Computed values

* Mg₂SmNd in No. 225: PBEsol formation energy from the elements -0.05 eV atom⁻¹
* SnPbSi₆ in No. 111: r²SCAN formation energy from the elements 0.21 eV atom⁻¹
* Cr₂Mn₂C in No. 123: vdW-DF formation energy from the elements 0.12 eV atom⁻¹
* TaMoS₂Se₂ in No. 156: PBE+D3(BJ) formation energy from the elements -0.89 eV atom⁻¹
* NaBiF2Br2 in P4mm: SevenNet-l3i5 (machine-learned potential) formation energy from the elements -1.79 eV atom⁻¹
* GaAlS3 in Cm: MACE-MPA-0 (machine-learned potential) formation energy from the elements -0.80 eV atom⁻¹
* BaLa₂Cu₂O₆ in No. 139: revTPSS (remark: doubtful: it includes the strain energy of another functional's geometry) formation energy from the elements -2.24 eV atom⁻¹
* ReTaAs₃ in No. 8: PBEsol formation energy from the elements -0.25 eV atom⁻¹
* MnCo₂Au in No. 25: PBE formation energy from the elements 0.09 eV atom⁻¹
* Cd₃F₂Br₄ in No. 139: SevenNet-0 (machine-learned potential) formation energy from the elements -1.26 eV atom⁻¹
* GeSi₄C₄Sn in No. 44: LDA formation energy from the elements 0.08 eV atom⁻¹
* MgSnO2 in P4/nmm: r²SCAN+rVV10 formation energy from the elements -1.94 eV atom⁻¹
* SnPbSi₂O₈ in No. 47: vdW-DF-cx (remark: doubtful: it includes the strain energy of another functional's geometry) formation energy from the elements -1.69 eV atom⁻¹
* ordered Sn₀.₂₅Ge₀.₇₅Se in No. 65: PBEsol formation energy from the elements -0.28 eV atom⁻¹
* ordered Ru₂Ge₀.₅Si₀.₅ in No. 187: r²SCAN (remark: doubtful: it includes the strain energy of another functional's geometry) formation energy from the elements -0.03 eV atom⁻¹
* Rb₂Pd₃Se₄ in No. 70: PBEsol formation energy from the elements -0.70 eV atom⁻¹
* SrHg₂As₂ in No. 164: SCAN (remark: doubtful: it includes the strain energy of another functional's geometry) formation energy from the elements -0.51 eV atom⁻¹
* 4H-SiC, P63mc (form 1) before relaxation: MACE-MPA-0 (machine-learned potential) formation energy from the elements -0.28 eV atom⁻¹ [experimental value: formation enthalpy = -66.6 kJ/mol (4H)]
* PbSi4C5 in P3m1: RPBE (remark: doubtful: it includes the strain energy of another functional's geometry) formation energy from the elements 0.33 eV atom⁻¹
* Na₃ScF₂I₄ in No. 139: MS2 (remark: doubtful: it includes the strain energy of another functional's geometry) formation energy from the elements -1.92 eV atom⁻¹
* SrMgPt₆O₈ in No. 200: MACE-MPA-0 (machine-learned potential) formation energy from the elements -1.08 eV atom⁻¹
* YScAlN₃ in No. 156: PET-OMAD-S (machine-learned potential) formation energy from the elements -1.64 eV atom⁻¹
* TiWAl6 in Cmmm: AM05 (remark: doubtful: it includes the strain energy of another functional's geometry) formation energy from the elements -0.30 eV atom⁻¹
* AgNa₂N in No. 123: PBEsol formation energy from the elements 0.21 eV atom⁻¹